{"formula": "YSc2N3", "sg": "I4/mmm, #139", "xc": "PET-OMAD-S (machine-learned potential)", "bulk modulus [GPa]": 182}
{"formula": "Ta3Nb3PN5", "sg": "C2, #5", "xc": "PET-OMat-S (machine-learned potential)", "bulk modulus [GPa]": 285}
{"formula": "WIrO4", "sg": "Cmmm", "xc": "DFT (PBE)", "bulk modulus [GPa]": 263}
{"formula": "W14TaMo", "sg": "I-42m, #121", "xc": "PET-OMAD-S (machine-learned potential)", "bulk modulus [GPa]": 294}
{"formula": "Al2In2PAs3", "sg": "Amm2, #38", "xc": "DFT-LDA", "bulk modulus [GPa]": 70}
{"formula": "GaAlPSb", "sg": "R3m, #160", "xc": "DFT (PBE)", "bulk modulus [GPa]": 61}
{"formula": "GaAl2AsP2", "sg": "Imm2, #44", "xc": "r2SCAN meta-GGA", "bulk modulus [GPa]": 85}
{"formula": "Co3NiSi8", "sg": "Pm-3m, #221", "xc": "PET-OMat-S (machine-learned potential)", "bulk modulus [GPa]": 161}
{"formula": "AlInP2", "sg": "P-4m2, #115", "xc": "PBE+D4", "bulk modulus [GPa]": 77}
{"formula": "SiGe3N4O2", "sg": "P1, #1", "xc": "DFT (PBEsol)", "bulk modulus [GPa]": 88}
{"formula": "Y2CoAgBi2", "sg": "R3m, #160", "xc": "PET-OMat-S (machine-learned potential)", "bulk modulus [GPa]": 71}
{"formula": "CdInAlO4", "sg": "R3m, #160", "xc": "SevenNet-l3i5+D3(BJ) (machine-learned potential)", "bulk modulus [GPa]": 157}